Simulation summary

Crystal	Case	Theory	Remark	In 3d XPS binding energy shift vs. the mean over In atoms in the defect-free film [eV]
low-density amorphous InGaZnO4 (5.53 g/cm³)	In atom (with a share of the trapped electrons; neighbours O at 2.17, 2.20, 2.25, 2.31 and 2.39 Å; nearest metal In at 3.14 Å; 1.89 Å from the defect) at an O vacancy (charge 0; the missing O was bonded to 2 In and 1 Zn; nearest metals In at 1.6 Å, In at 1.9 Å, Zn at 3.4 Å, Zn at 3.4 Å and Zn at 3.5 Å)	LAK ΔSCF on r2SCAN geometries	not checked against measurements; a learned potential made the glass	-0.02